First-principles data

NiCuZn (space group P3_112) by r²SCAN => D_calc 8.97 g/cc, atomisation energy per atom 3.45 eV per atom, density of states at the Fermi level 0.374 per eV per atom
Tl3PaSe4 (space group I-43m) by r2SCAN+rVV10 => D_calc 7.87 g/cc, E_hull (compound itself excluded from the hull) 201 meV atom⁻¹, atomisation energy per atom 3.83 eV per atom